Computed values

A (001) slab of gallium phosphide (GaP) [P42/mnm] (3.8 Å film) was studied in HSE12, where its E_vac − E_VBM equals 6.52 eV. In the lab, GaP (F-43m) shows an ionisation energy of 5.83 eV (photothreshold). Within HISS, the lanthanum aluminum oxide La3AlO [Pm-3m] is found to have a DOS within ~0.4 eV of E_F of 0.474 states/eV per atom.